Computed values

Hg₂SeTe (R3m, #160), +4.5% (112̄0) biaxial strain by DFT (PBEsol) => energy difference ΔE with respect to the unstrained lattice 27.29 meV atom⁻¹, average of the two in-plane principal stresses (tension taken as positive) 3.049 GPa
beta-Cr2N (P-31m) by hybrid DFT (HSE06) => DOS within ~0.2 eV of EF 0.540 states/eV per atom
CuHf₂Sb₃ (P4̄m2, #115) by hybrid DFT (HSE06) (remark: without LO-TO splitting) => highest phonon wavenumber at q = 0 (without LO–TO splitting) 176 cm^-1
Sc₃C₂ (P3̄m1, #164) by r2SCAN+SOC => DOS within ~0.2 eV of EF 0.326 states/eV per atom